CsSrBr₃ in P1, No. 1, at a pressure of 2 GPa
functional: PBE+D3(BJ)
remark: doubtful
hole effective mass mh* harmonically averaged over directions: 1.547 mₑ